Simulation summary

Within r2SCAN ΔSCF on r2SCAN+rVV10 geometries, an Al atom (in CH3Al; bonded to C, and to 3 Cu of the surface) of the adsorbed product of the step AlMe2* → AlMe* + Me* (earlier: AlMe3 monomer dissociates at its bond to Me) on uncovered (111) face of copper (adsorption density 1.14 nm⁻²) (remark: not checked against measurements; the product may have lower forms) is found to have a core-level Al 2p3/2 binding-energy shift (relative to Al bonded to 3 C in gaseous AlMe3, after adding the adsorbate-free surface's work function) of -1.82 eV, an initial-state part of the Al 2p3/2 shift (relative to Al bonded to 3 C in gaseous AlMe3, after adding the adsorbate-free surface's work function) of 1.86 eV and a final-state (screening) part of the Al 2p3/2 shift (relative to Al bonded to 3 C in gaseous AlMe3, after adding the adsorbate-free surface's work function) of -3.68 eV.

A Ga atom (neighbours O at 1.95, 1.95, 1.96 and 1.99 Å; H at 1.69 Å; nearest metal Ga at 2.67 Å; 1.69 Å from the defect) at an O vacancy with one H 2.0 Å away (charge -1; as H on metal; the missing O was bonded to 2 Ga and 2 Zn; the metals nearest to the vacant site are Ga at 1.5 Å, Zn at 1.6 Å, Ga at 2.0 Å, Zn at 2.7 Å and Zn at 2.8 Å) in amorphous GaZnO_x (Ga/Zn = 2/1) was studied in HSE06 ΔSCF on r2SCAN geometries (remark: not checked against measurements; a learned potential made the glass; metals trap two of the electrons; without the cell's charged background, about 0.2 eV higher per unit of positive charge), where its Ga 2p binding energy relative to the average for gallium in the defect-free film equals -0.48 eV.

Within r2SCAN on HSE06 geometries, Cl on O's site next to Ta on Zr's site in monoclinic ZrO2 (P21/c) (charge -1, spin 1/2, on the O site with 3 Zr at a mean 2.09 Å, about C1 symmetry) (remark: this charge is never the stable one) is found to have a total chlorine spin population of 0.03 electrons, a total oxygen spin population of 0.23 electrons, a total tantalum spin population of 0.67 electrons and a total zirconium spin population of 0.07 electrons.

Within r2SCAN on HSE06 geometries, a tungsten–scandium defect pair (WHf–ScHf) in baddeleyite-type hafnium dioxide (charge +2, spin 1/2, about C1 symmetry, nucleus: Hf with 7 O at 2.04 to 2.25 Å, 2.25 Å from the atom with the most spin) (remark: the isotropic part lacks core polarization) is found to have an A_iso(¹⁷⁷Hf) of -13.1 MHz and a ¹⁷⁷Hf dipolar HFC A_dip (A∥ = A_iso + 2A_dip) of -0.50 MHz.

Within r²SCAN, W substituting for Zn, with H added, near the a-Al₂O₃/a-InGaZn₄O₇ interface (2.7 Å into the a-InGaZn₄O₇ from interface 1) (remark: one site in one model; includes a wider rearrangement of the stack; an unsure charge correction; not checked against measurements) is found to have a H dissociation energy to interstitial H 6.9 Å into a-InGaZn₄O₇, EF at the VBM of a-InGaZn₄O₇ of -0.26 eV, a binding energy (positive if bound) relative to interstitial H 6.9 Å into the amorphous InGaZn₄O₇, Fermi level at mid-gap of amorphous InGaZn₄O₇ of -0.26 eV and a binding energy (positive if bound) relative to interstitial H 6.9 Å into the amorphous InGaZn₄O₇, Fermi level at the CBM of amorphous InGaZn₄O₇ of -0.26 eV.

Within DD-PBE0 on HSE06 geometries, a vacancy–titanium defect pair (VO–TiHf) in hafnium(IV) silicate (No. 141) (charge -2, spin 1, about Cs symmetry, nucleus: Si with 3 O at 1.69 to 1.70 Å, 2.85 Å from the atom with the most spin) (remark: the isotropic part lacks core polarization) is found to have an isotropic ²⁹Si hyperfine parameter A_iso of 45.1 MHz and an anisotropic part b of the silicon-29 hyperfine interaction (where A∥ = a + 2b) of 1.72 MHz.

the reaction Rh(MeCp)* → Rh* + (MeCp)* on Rh(100) was studied in harmonic transition-state theory on optB88-vdW//rev-vdW-DF2 (remark: the same calculation in rev-vdW-DF2 missed its lab check on barriers; a ligand is bound by another atom than usual; an adsorbate's ring lies on the surface, and has nearly left its metal), where its log10(k1/s⁻¹), forward step, T = 200 °C equals 11.1, its log10(k1/s⁻¹), forward step, T = 300 °C equals 11.4 and its log10(k1/s⁻¹), forward step, T = 400 °C equals 11.6.

Within rev-vdW-DF2, NH₃ adsorbed on a Ru(0001) slab already carrying 1.9 Me-amd per nm² (1.59 nm² cell, Me-amd: N,N'-dimethylacetamidinate) is found to have a net adsorbate charge (Bader partitioning of the electron density) of 0.08 e, an adsorption-induced work function change of -0.21 eV and a maximum harmonic vibrational wavenumber of the adsorbate of 3419 cm-1.